Computed values

Within r2SCAN+rVV10, AcIn2KI6 [R3, #146] is found to have a theoretical least direct gap of 3.10 eV and a theoretical band gap with spin-orbit coupling of 2.79 eV.
GaIn3O6 [Ia-3, #206] was studied in HSE, where its theoretical least direct gap equals 2.83 eV and its theoretical band gap with spin-orbit coupling equals 2.75 eV.
Within HSE, Sr2YSbO6 [R-3] is found to have a theoretical least direct gap of 5.89 eV, a theoretical band gap with spin-orbit coupling of 5.73 eV and a theoretical least direct gap with spin-orbit coupling of 5.89 eV.
Within HSE, Li3SbSe4 [I-42m, #121] is found to have a theoretical least direct gap of 2.50 eV, a theoretical band gap with spin-orbit coupling of 2.29 eV and a theoretical least direct gap with spin-orbit coupling of 2.38 eV.